Calculated properties

compound & case & theory & remark & result \\
\hline
amorphous oxide with a metal composition of In:Ga:Zn = 4:1:1 & In atom (bonded to 5 O; 2.79 Å from the defect) at an O vacancy holding two H (charge +2; as one H on metal and a hydroxyl; the missing O was bonded to 3 In; nearest metals In at 2.1 Å, In at 2.1 Å, In at 2.2 Å, In at 3.0 Å and In at 3.5 Å) & HSE06 on r2SCAN geometries & such values missed their lab check, which had only other elements; a learned potential made the glass; the structure isn't a minimum in HSE06 & nuclear quadrupole interaction constant C_Q(¹¹⁵In) 121 MHz \\
A-lanthanum oxide & Al$_{\mathrm{La}}$ defect, charge +1, C1 but nearly Cs symmetry, local vibrational mode: the highest of 4 & HSE06 at r2SCAN's lattice & its lab check passed, but had no case like this & ν$_{harm}$ 672 cm^-1 \\
m-hafnium oxide & In$_{\mathrm{Hf}}$–Al$_{\mathrm{Hf}}$ complex, charge -1, spin 1/2, about C1 symmetry, nucleus: Hf with 7 O at 2.03 to 2.29 Å, 2.13 Å from the atom with the most spin & DD-PBE0 on HSE06 geometries & this charge is never the stable one & N↑ − N↓ in the atom's Voronoi cell -0.015 electrons \\
aqueous-phase reaction Si(OSiH$_3$)$_3$-OH + H2O (+ CH3COOH) breaking the Si-O bond (cluster model of SiO$_2$) & extra explicit waters: 3, etchant: 1 M, mechanism: associative & ωB97M-V/SMD//B3LYP-D4 & this method missed its lab check & gas-phase electronic contribution to the activation free energy at 25 °C 0.4 kJ mol⁻¹; solvation contribution to the Gibbs free energy of activation (implicit solvent, 25 °C) 16.1 kJ mol⁻¹; contribution of the zero-point energy change to the free energy of activation at 25 °C -4.1 kJ mol⁻¹; thermal enthalpy term in the activation free energy at 25 °C -3.6 kJ mol⁻¹; entropic contribution (−TΔS‡) to the Gibbs free energy of activation at 25 °C 64.2 kJ mol⁻¹ \\
elementary step MoCl$_2$* + * → MoCl* + Cl* on Mo$_5$Si$_3$(110) with Si termination & - & rev-vdW-DF2 & this method missed its lab check; the barrier may be too low, as DFT didn't follow the whole path & activation energy from the adsorbed reactant 1.24 eV \\
clean Ge(100)-p(2×2) with buckled dimers & N atom (in C6H18HfN3; bonded to 2 C, and to Ge of the surface) of the adsorbed product of the step Hf(NMe2)3* → Hf(NMe2)2* + NMe2* (earlier: Hf(NMe2)4 dissociates at its bond to NMe2), adsorption density 0.78 nm⁻² & PBEsol ΔSCF on r2SCAN+rVV10 geometries & not checked against measurements; the product may have lower forms & ΔE$_B$(N 1s) vs. N bonded to 2 C and 1 Hf in Hf(NMe2)4(g) 0.08 eV \\
non-crystalline In-Zn oxide of metal composition In:Zn = 2:1 & In atom (neighbours O at 2.03, 2.10 and 2.14 Å; H at 1.74 Å; nearest metal Zn at 3.25 Å; 1.74 Å from the defect) at an O vacancy holding one H (charge -1; as H on metal; the missing O was bonded to 3 In; nearest metals In at 1.8 Å, In at 2.1 Å, In at 2.7 Å, In at 3.5 Å and In at 3.6 Å) & r²SCAN & not checked against measurements; a learned potential made the glass; it may ionize in a larger cell; metals trap two of the electrons, and in HSE06 such forms are almost never as stable as charge +1; without the cell's charged background, about 0.2 eV higher per unit of positive charge; with the core hole its sign may differ & initial-state contribution to the In 1s binding energy shift from the average over In atoms in the defect-free film 0.20 eV; initial-state In 1s core-level shift (CLS) from the same atom's binding energy in the pristine structure 0.05 eV \\
bcc W Σ3 (112)[1$\bar{1}$0] coherent twin boundary with Ag at the boundary & solute in place of W, solute density per area 1.36 nm⁻² & r2SCAN + Landauer transport & this method missed its lab check on pure metals' clean boundaries; the functionals differ widely on the added resistance; may not be converged & RA_doped − RA_clean 0.164 fΩ m²; resistance–area product (RA) 1.16 fΩ m²; average reflection probability R 49.3 %; conductance per area from the Landauer formula 0.4251 ×10¹⁵ S/m² \\